Simulation summary

Compound  Case  Theory  Remark  φ(r = 0.45 Å)  φ(r = 0.5 Å)  φ(r = 0.6 Å)  φ(r = 0.7 Å)  φ(r = 0.8 Å)  φ(r = 0.9 Å)
isolated neutral Ta–Hg atom pair  lowest electronic state found, the interaction energy over the bare nuclei's repulsion  scalar-relativistic r2SCAN  not checked against measurements  0.0412  0.0321  0.0196  0.0126  0.00832  0.00558